When the solution-phase oxidation by HO2⁻ of the Si–Sn linkage in SiF3–SnH3 (a cluster mimicking SiGeSn, with water as solvent) (3 further explicit waters, etchant at 1 mol/L, multistep oxidation) is calculated with r2SCAN-D4/SMD//B3LYP-D4 (remark: this method missed its lab check), the Gibbs energy of the seventh transition state relative to the separated reactants (Sn-O forms, Si-Sn breaks, O-O breaks and 3 H transfers, 25 °C) is -58.2 kJ/mol.